First-principles data

With PBEsol on r2SCAN geometries, we obtain for Os impurity in ditungsten carbide in P-31m (rich limits set by the pure elements or spontaneous vacancies, ignoring other compounds) (remark: the same calculation in r2SCAN missed its lab check) an equilibrium activation energy of diffusion by W vacancies, from its most stable site (W-rich) of 4.39 eV and an equilibrium activation energy of diffusion by W vacancies, from its most stable site (C-rich) of 4.28 eV.